When interstitial Mn in monoclinic ZrO2 (P21/c) (in the lowest form on its migration path) is calculated with GGA-PBEsol (remark: a rival form or path lies close; the supercell may bias an open shell's anisotropy; not checked against measurements), the lowest eigenvalue of the elastic dipole tensor in charge state +2, with the Fermi level at the VBM (positive for lattice expansion) is 2.5 eV, the median eigenvalue of Pij for q = +2 and EF = Ev (positive = lattice expansion) is 7.3 eV and the largest principal value of the elastic dipole tensor in charge state +2 with the Fermi level at the VBM (positive for lattice expansion) is 12.7 eV.
When substitutional Sc on the Si site neighboring substitutional As on the Si site in 4H-SiC (P6_3mc, hexagonal) (minimum-energy configuration at every charge state) is calculated with r2SCAN meta-GGA (remark: not checked against measurements), the algebraically smallest eigenvalue of Pij, the elastic dipole tensor, in the 0 charge state (positive if the crystal expands) is 12.3 eV, the second-largest principal component of the elastic dipole tensor for charge state 0 (positive if the defect expands the lattice) is 18.8 eV and the P1 in the 0 charge state (elastic dipole principal values ordered P1 ≥ P2 ≥ P3, positive for dilatation of the crystal) is 18.8 eV.
When substitutional Mg on the B site neighboring substitutional C on the N site in BN (F-43m, cubic) (minimum-energy configuration at every charge state) is calculated with r2SCAN meta-GGA (remark: not checked against measurements), the lowest eigenvalue of the elastic dipole tensor in charge state +1, with the Fermi level at the VBM (positive for lattice expansion) is 16.7 eV, the median eigenvalue of Pij for q = +1 and EF = Ev (positive = lattice expansion) is 27.7 eV and the largest principal value of the elastic dipole tensor in charge state +1 with the Fermi level at the VBM (positive for lattice expansion) is 42.0 eV.
When a N monovacancy neighboring substitutional Be on the Al site in AlN (minimum-energy configuration at every charge state) is calculated with DD-r2SCAN (remark: not checked against measurements), the lowest eigenvalue of the elastic dipole tensor in charge state +2, with the Fermi level at the VBM (positive for lattice expansion) is -2.1 eV, the median eigenvalue of Pij for q = +2 and EF = Ev (positive = lattice expansion) is 1.2 eV and the largest principal value of the elastic dipole tensor in charge state +2 with the Fermi level at the VBM (positive for lattice expansion) is 12.1 eV.
We ran HSE06 hybrid DFT on a Se monovacancy in ZnSe (minimum-energy configuration at every charge state) (remark: not checked against measurements) and found that its algebraically smallest eigenvalue of Pij, the elastic dipole tensor, in the 0 charge state (positive if the crystal expands) is -11.7 eV, its second-largest principal component of the elastic dipole tensor for charge state 0 (positive if the defect expands the lattice) is -11.7 eV and its P1 in the 0 charge state (elastic dipole principal values ordered P1 ≥ P2 ≥ P3, positive for dilatation of the crystal) is -3.9 eV.
When substitutional Zn neighboring substitutional Zn in Si (minimum-energy configuration at every charge state) is calculated with r2SCAN meta-GGA (remark: the spin is unsure), the algebraically smallest eigenvalue of Pij, the elastic dipole tensor, in the 0 charge state (positive if the crystal expands) is -3.2 eV, the second-largest principal component of the elastic dipole tensor for charge state 0 (positive if the defect expands the lattice) is 5.8 eV and the P1 in the 0 charge state (elastic dipole principal values ordered P1 ≥ P2 ≥ P3, positive for dilatation of the crystal) is 5.8 eV.
When a H interstitial defect neighboring substitutional Ga on the Mg site in MgO (minimum-energy configuration at every charge state) is calculated with r2SCAN meta-GGA (remark: not checked against measurements), the lowest eigenvalue of the elastic dipole tensor in charge state -2, with the Fermi level at the VBM (positive for lattice expansion) is 26.5 eV, the median eigenvalue of Pij for q = -2 and EF = Ev (positive = lattice expansion) is 26.8 eV and the largest principal value of the elastic dipole tensor in charge state -2 with the Fermi level at the VBM (positive for lattice expansion) is 26.8 eV.
When substitutional Y on the La site neighboring substitutional Y on the La site in hexagonal La2O3 (minimum-energy configuration at every charge state) is calculated with HSE06 hybrid DFT (remark: the supercell may bias an open shell's anisotropy; not checked against measurements), the lowest eigenvalue of the elastic dipole tensor in charge state -1, with the Fermi level at the VBM (positive for lattice expansion) is -8.9 eV, the median eigenvalue of Pij for q = -1 and EF = Ev (positive = lattice expansion) is -8.1 eV and the largest principal value of the elastic dipole tensor in charge state -1 with the Fermi level at the VBM (positive for lattice expansion) is -6.9 eV.
We ran DD-r2SCAN on a Cu interstitial defect neighboring substitutional Ge on the Si site in low quartz (SiO2) (minimum-energy configuration at every charge state) (remark: the supercell may bias an open shell's anisotropy; not checked against measurements) and found that its lowest eigenvalue of the elastic dipole tensor in charge state +2, with the Fermi level at the VBM (positive for lattice expansion) is -2.4 eV, its median eigenvalue of Pij for q = +2 and EF = Ev (positive = lattice expansion) is -0.6 eV and its largest principal value of the elastic dipole tensor in charge state +2 with the Fermi level at the VBM (positive for lattice expansion) is 4.6 eV.
We ran r2SCAN meta-GGA on a H interstitial defect neighboring substitutional Se on the P site in InP (minimum-energy configuration at every charge state) (remark: the pair may not be bound) and found that its lowest eigenvalue of the elastic dipole tensor in charge state +2, with the Fermi level at the VBM (positive for lattice expansion) is 8.9 eV, its median eigenvalue of Pij for q = +2 and EF = Ev (positive = lattice expansion) is 9.8 eV and its largest principal value of the elastic dipole tensor in charge state +2 with the Fermi level at the VBM (positive for lattice expansion) is 12.1 eV.
We ran r2SCAN meta-GGA on substitutional Mg on the Si site neighboring substitutional C on the Si site in β-Si3N4 (P6_3/m, hexagonal) (minimum-energy configuration at every charge state) (remark: not checked against measurements) and found that its lowest eigenvalue of the elastic dipole tensor in charge state -2, with the Fermi level at the VBM (positive for lattice expansion) is 0.9 eV, its median eigenvalue of Pij for q = -2 and EF = Ev (positive = lattice expansion) is 4.3 eV and its largest principal value of the elastic dipole tensor in charge state -2 with the Fermi level at the VBM (positive for lattice expansion) is 19.9 eV.
When a S-on-Zn antisite defect in zincblende ZnS (F-43m, cubic) (minimum-energy configuration at every charge state) is calculated with DD-r2SCAN (remark: not checked against measurements), the lowest eigenvalue of the elastic dipole tensor in charge state -1, with the Fermi level at the VBM (positive for lattice expansion) is 3.5 eV, the median eigenvalue of Pij for q = -1 and EF = Ev (positive = lattice expansion) is 4.6 eV and the largest principal value of the elastic dipole tensor in charge state -1 with the Fermi level at the VBM (positive for lattice expansion) is 8.8 eV.
When a F interstitial defect neighboring a monovacancy in Ge (minimum-energy configuration at every charge state) is calculated with HSE06 hybrid DFT, the algebraically smallest eigenvalue of Pij, the elastic dipole tensor, in the 0 charge state (positive if the crystal expands) is -12.8 eV, the second-largest principal component of the elastic dipole tensor for charge state 0 (positive if the defect expands the lattice) is 0.3 eV and the P1 in the 0 charge state (elastic dipole principal values ordered P1 ≥ P2 ≥ P3, positive for dilatation of the crystal) is 7.2 eV.
When a Zn interstitial defect in bixbyite Sc2O3 (in the energetically most favorable arrangement on its migration route) is calculated with GGA-PBEsol (remark: not checked against measurements), the lowest eigenvalue of the elastic dipole tensor in charge state +2, with the Fermi level at the VBM (positive for lattice expansion) is 7.3 eV, the median eigenvalue of Pij for q = +2 and EF = Ev (positive = lattice expansion) is 7.3 eV and the largest principal value of the elastic dipole tensor in charge state +2 with the Fermi level at the VBM (positive for lattice expansion) is 9.4 eV.
When an O monovacancy neighboring substitutional S on the O site in monoclinic HfO2 (P2_1/c, monoclinic) (minimum-energy configuration at every charge state) is calculated with DD-r2SCAN (remark: the supercell may bias an open shell's anisotropy; not checked against measurements), the lowest eigenvalue of the elastic dipole tensor in charge state +1, with the Fermi level at the VBM (positive for lattice expansion) is -3.2 eV, the median eigenvalue of Pij for q = +1 and EF = Ev (positive = lattice expansion) is 7.7 eV and the largest principal value of the elastic dipole tensor in charge state +1 with the Fermi level at the VBM (positive for lattice expansion) is 13.2 eV.
We ran DD-r2SCAN on Sr on Hf's site next to Ti on Hf's site in HfZrO4 (Pc) (an ordered alloy, in its lowest form at each charge) (remark: the pair may not be bound; the supercell may bias an open shell's anisotropy; not checked against measurements) and found that its lowest eigenvalue of the elastic dipole tensor in charge state -3, with the Fermi level at the VBM (positive for lattice expansion) is 14.8 eV, its median eigenvalue of Pij for q = -3 and EF = Ev (positive = lattice expansion) is 22.1 eV and its largest principal value of the elastic dipole tensor in charge state -3 with the Fermi level at the VBM (positive for lattice expansion) is 30.8 eV.
When substitutional N on the O site neighboring substitutional Hf on the In site in bixbyite In2O3 (minimum-energy configuration at every charge state) is calculated with r2SCAN meta-GGA (remark: the pair may not be bound; not checked against measurements), the lowest eigenvalue of the elastic dipole tensor in charge state +2, with the Fermi level at the VBM (positive for lattice expansion) is 0.0 eV, the median eigenvalue of Pij for q = +2 and EF = Ev (positive = lattice expansion) is 4.0 eV and the largest principal value of the elastic dipole tensor in charge state +2 with the Fermi level at the VBM (positive for lattice expansion) is 8.2 eV.
When Zn on Al's site in rhombohedral LaAlO3 (R-3c) (in its lowest form at each charge) is calculated with HSEsol (remark: rough, as the host's stress is far from linear; not checked against measurements), the lowest eigenvalue of the elastic dipole tensor in charge state -1, with the Fermi level at the VBM (positive for lattice expansion) is 10.5 eV, the median eigenvalue of Pij for q = -1 and EF = Ev (positive = lattice expansion) is 12.3 eV and the largest principal value of the elastic dipole tensor in charge state -1 with the Fermi level at the VBM (positive for lattice expansion) is 12.3 eV.
We ran r2SCAN meta-GGA on substitutional Si on the Y site neighboring substitutional F on the O site in cubic Y2O3 (minimum-energy configuration at every charge state) (remark: not checked against measurements) and found that its algebraically smallest eigenvalue of Pij, the elastic dipole tensor, in the 0 charge state (positive if the crystal expands) is -9.4 eV, its second-largest principal component of the elastic dipole tensor for charge state 0 (positive if the defect expands the lattice) is -5.2 eV and its P1 in the 0 charge state (elastic dipole principal values ordered P1 ≥ P2 ≥ P3, positive for dilatation of the crystal) is 8.0 eV.
We ran DD-r2SCAN on substitutional F on the O site neighboring substitutional F on the O site in theta-Al2O3 (minimum-energy configuration at every charge state) (remark: the supercell may bias an open shell's anisotropy; not checked against measurements) and found that its lowest eigenvalue of the elastic dipole tensor in charge state -1, with the Fermi level at the VBM (positive for lattice expansion) is 2.1 eV, its median eigenvalue of Pij for q = -1 and EF = Ev (positive = lattice expansion) is 9.8 eV and its largest principal value of the elastic dipole tensor in charge state -1 with the Fermi level at the VBM (positive for lattice expansion) is 24.7 eV.
We ran DD-r2SCAN on an Al monovacancy neighboring substitutional La on the Al site in AlAs (in the energetically most favorable arrangement on its migration route) (remark: not checked against measurements) and found that its lowest eigenvalue of the elastic dipole tensor in charge state -3, with the Fermi level at the VBM (positive for lattice expansion) is -3.4 eV, its median eigenvalue of Pij for q = -3 and EF = Ev (positive = lattice expansion) is 9.9 eV and its largest principal value of the elastic dipole tensor in charge state -3 with the Fermi level at the VBM (positive for lattice expansion) is 11.5 eV.
We ran r2SCAN meta-GGA on a Ga monovacancy neighboring substitutional B on the Ga site in GaN (minimum-energy configuration at every charge state) (remark: not checked against measurements) and found that its lowest eigenvalue of the elastic dipole tensor in charge state -1, with the Fermi level at the VBM (positive for lattice expansion) is -17.1 eV, its median eigenvalue of Pij for q = -1 and EF = Ev (positive = lattice expansion) is -11.9 eV and its largest principal value of the elastic dipole tensor in charge state -1 with the Fermi level at the VBM (positive for lattice expansion) is -10.3 eV.
We ran DD-r2SCAN on Zr on Sn's site in rutile SnO2 (P42/mnm) (in its lowest form at each charge) (remark: not checked against measurements) and found that its algebraically smallest eigenvalue of Pij, the elastic dipole tensor, in the 0 charge state (positive if the crystal expands) is 3.0 eV, its second-largest principal component of the elastic dipole tensor for charge state 0 (positive if the defect expands the lattice) is 4.8 eV and its P1 in the 0 charge state (elastic dipole principal values ordered P1 ≥ P2 ≥ P3, positive for dilatation of the crystal) is 5.1 eV.
When substitutional Na on the Zn site neighboring substitutional Ag on the Zn site in ZnO (minimum-energy configuration at every charge state) is calculated with HSE06 hybrid DFT (remark: not checked against measurements), the algebraically smallest eigenvalue of Pij, the elastic dipole tensor, in the 0 charge state (positive if the crystal expands) is 9.2 eV, the second-largest principal component of the elastic dipole tensor for charge state 0 (positive if the defect expands the lattice) is 10.4 eV and the P1 in the 0 charge state (elastic dipole principal values ordered P1 ≥ P2 ≥ P3, positive for dilatation of the crystal) is 13.5 eV.
We ran r2SCAN meta-GGA on substitutional Ni on the B site in cubic BAs (F-43m, cubic) (minimum-energy configuration at every charge state) (remark: not checked against measurements) and found that its lowest eigenvalue of the elastic dipole tensor in charge state -1, with the Fermi level at the VBM (positive for lattice expansion) is 5.6 eV, its median eigenvalue of Pij for q = -1 and EF = Ev (positive = lattice expansion) is 6.2 eV and its largest principal value of the elastic dipole tensor in charge state -1 with the Fermi level at the VBM (positive for lattice expansion) is 15.0 eV.
When substitutional Sc on the Ge site in rutile GeO2 (minimum-energy configuration at every charge state) is calculated with HSEsol (remark: the supercell may bias an open shell's anisotropy; not checked against measurements), the algebraically smallest eigenvalue of Pij, the elastic dipole tensor, in the 0 charge state (positive if the crystal expands) is 12.9 eV, the second-largest principal component of the elastic dipole tensor for charge state 0 (positive if the defect expands the lattice) is 15.8 eV and the P1 in the 0 charge state (elastic dipole principal values ordered P1 ≥ P2 ≥ P3, positive for dilatation of the crystal) is 19.8 eV.